First-principles data

* stannite-type Cu$_2$ZnGeTe$_4$, Ga at infinite dilution: r2SCAN+rVV10 (remark: it replaces Ge) heat of solution ΔH$_{sol}$ at the solubility limit -0.05 eV, solute-induced volume change -2.8 Å³ per solute atom
* c-Si, nitrogen-gold pair (NSi–AuSi): DFT-r2SCAN trap level E$_t$ − E$_v$ (+1/0) 0.05 eV, trap level E$_t$ − E$_v$ (0/-1) 0.54 eV
* (131) monoclinic Ca$_5$As$_4$P$_4$ surface (space group C2/m), P termination above As: DFT-r2SCAN E$_{surf}$ 0.58 J/m^2
* enargite (Cu$_3$AsS$_4$), interstitial copper ($\mathrm{Cu_{i}}$): r2SCAN with HSE06 band edges luminescence band width at room temperature for capture of a hole by the defect with charge 0 0.24 eV